## Ga$_3$AlAsSb$_3$ [Pmm2, no. 25], -2.4% biaxial strain in the (100) plane
HSE06 results
calculated E$_g$^dir: 1.076 eV
E$_{strained}$ − E$_{unstrained}$: 12.45 meV atom⁻¹
mean in-plane normal stress in the tension-positive convention: -3.120 GPa